Computed values

Formula; System; Functional; Remark; Result
hydroxylated α-cristobalite SiO2(101) with 4.9 single silanols per nm²; etch step (*O)3Si(OH) + H2O(g) → (*O)2Si(OH)2 + *OH (H2O breaking the Si-O back bond), 1.63 nm² cell; r²SCAN+rVV10; -; "length of the new Si-O bond in the product 1.64 Å; length of the new O-H bond in the product 0.97 Å"
amorphous Si2N2O with 1.7 NH2, 3.4 OH and 3.4 NH per nm²; reaction NH2* + H2O2 → OOH* + NH3 (surface group's replacement), 1.18 nm² cell; r²SCAN+rVV10; "its edge-sharing tetrahedra may be unusually reactive; one patch of a glass that a learned potential made"; length of the new Si-O bond in the product 1.67 Å